PET-MAD-S 1.6 (machine-learned potential) run on RaN2 (C2/c), +1.5% biaxial strain in the (010) plane, other dimensions held finished: strain energy = 2.398 meV atom⁻¹, average in-plane normal stress (+ tensile, − compressive) = 1.264 GPa
r²SCAN+rVV10 run on TiCl2 (Fmm2), -0.5% biaxial strain in the (010) plane finished: strain energy = 0.692 meV atom⁻¹, average in-plane normal stress (+ tensile, − compressive) = -0.904 GPa
PBEsol run on hexagonal chromium disilicide, +2% uniaxial strain along [11-20] finished: strain energy = 5.430 meV atom⁻¹, uniaxial stress (tension positive) = 7.440 GPa
PET-OMat-S (machine-learned potential) run on CaCuAsF (P4/nmm), -1% uniaxial strain along [100] finished: strain energy = 0.467 meV atom⁻¹, uniaxial stress (tension positive) = -0.875 GPa
r²SCAN run on Sc2GaAlN4 (I-4), +3% uniaxial strain along [110], other dimensions held finished: strain energy = 8.817 meV atom⁻¹, uniaxial stress (tension positive) = 7.367 GPa
PET-MAD-S 1.6 (machine-learned potential) run on Rh7Ag (Fm-3m), -2.4% biaxial strain in the (001) plane finished: strain energy = 18.70 meV atom⁻¹, average in-plane normal stress (+ tensile, − compressive) = -9.262 GPa
CHGNet 0.3.0 (machine-learned potential) run on MnFe2Pt2Ni5 (P4/mmm), +1% uniaxial strain along [100], other dimensions held finished: strain energy = 0.796 meV atom⁻¹, uniaxial stress (tension positive) = 2.064 GPa
GAM run on MgHg3S4 (R3m), +4.5% biaxial strain in the (11-20) plane finished: strain energy = 25.04 meV atom⁻¹, average in-plane normal stress (+ tensile, − compressive) = 3.315 GPa
r²SCAN run on Mn16SnGe (C2/m), +2.4% uniaxial strain along [010] finished: strain energy = 4.584 meV atom⁻¹, uniaxial stress (tension positive) = 5.377 GPa
PET-MAD-S 1.6 (machine-learned potential) run on PtP (R-3m), -4.5% biaxial strain in the (0001) plane, other dimensions held finished: strain energy = 94.33 meV atom⁻¹, average in-plane normal stress (+ tensile, − compressive) = -22.64 GPa
PET-OMAD-S+D3(BJ) (machine-learned potential) run on In4Al3NAs6 (R3m), +1.5% biaxial strain in the (0001) plane finished: strain energy = 4.158 meV atom⁻¹, average in-plane normal stress (+ tensile, − compressive) = 1.892 GPa
PET-OMat-S (machine-learned potential) run on La6GeTe3S2 (C2/m), -1.2% uniaxial strain along [010] finished: strain energy = 0.780 meV atom⁻¹, uniaxial stress (tension positive) = -0.668 GPa
r²SCAN run on InGa4N2As3 (R3m), +2.4% uniaxial strain along [11-20] finished: strain energy = 1.820 meV atom⁻¹, uniaxial stress (tension positive) = 1.745 GPa
r²SCAN run on kyanite (Al2SiO5) (P-1), -3.6% biaxial strain in the (100) plane (remark: doubtful: two programs disagree under PBEsol) finished: strain energy = 35.71 meV atom⁻¹
CHGNet 0.3.0 (machine-learned potential) run on LaYTa2O8 (P2), +2.4% shear strain between [010] and [001] finished: strain energy = 1.078 meV atom⁻¹, shearing stress (τ) = 1.123 GPa
optB88-vdW run on Mg6SnSiNF (F-43m), -2.4% uniaxial strain along [111], other dimensions held finished: strain energy = 4.160 meV atom⁻¹, uniaxial stress (tension positive) = -3.057 GPa